Simulation summary

Q: What does optB88-vdW give for an ultrathin sheet of MoReS6Ti?
A: The work function is 5.70 eV.

Q: What does HSE06 give for a thin film exposing the (100) face of BiLa2Rh2 (about 8 Å thick (on the ordered crystal's own axes)) (remark: doubtful)?
A: The work function is 2.79 eV.

Task: estimate the mBEEF result for a (111)-oriented surface of cubic Ge3U (Pm-3m, no. 221) (4.8 Å film).
Answer: work function 4.06 eV

Task: estimate the r2SCAN result for a thin film exposing the (001) face of InTi (about 10 Å thick ({10-10} on the underlying hexagonal axes)) (remark: doubtful: the cells may be in different spin or electronic states, so their differences needn't come from the stated change).
Answer: work function 4.78 eV

Task: estimate the rev-vdW-DF2 result for an ultrathin sheet of rhombohedral In2ScSe4 (R-3m, no. 166) (2 layers).
Answer: work function 4.28 eV

Q: What does TASK give for the (110) surface of NbMoPt4 (Pmmm) (9.1 Å film)?
A: The work function is 4.80 eV.

Task: estimate the HISS result for a (001)-oriented surface of cubic AlCr4Te8 (F-43m, no. 216) (16.6 Å film) (remark: doubtful: this k-mesh is coarse for a metal).
Answer: work function 5.65 eV

Task: estimate the HSE06 result for a (110) film of YPtPdIn (about 12 Å thick, with Cd for the outermost In).
Answer: work function 3.58 eV

Task: estimate the r²SCAN+SOC result for the (100) surface of YIrSi3 (I4mm) (8.3 Å film).
Answer: work function 4.28 eV

Task: estimate the WC result for a (10-10)-oriented surface of hexagonal CoTi5 (P63/mmc, no. 194) (9.4 Å film).
Answer: work function 3.14 eV

Task: estimate the AM05 result for a thin film exposing the (100) face of NSb2Sr4 (about 10 Å thick (on the ordered crystal's own axes), with As for the outermost Sb) (remark: doubtful).
Answer: work function 2.40 eV

Task: estimate the PBEsol result for a (001)-oriented surface of orthorhombic InMgSr3 (Cmcm, no. 63) (5.8 Å film).
Answer: work function 2.63 eV